formula; case; observed; functional; surface formation energy [J/m2]
magnesium oxide MgO; (110) surface, 19.3 Å thick film; MgO (Fm-3m): mean surface energy 1.15 J/m² (surface enthalpy, heat of solution); DFT-PBE; 2.14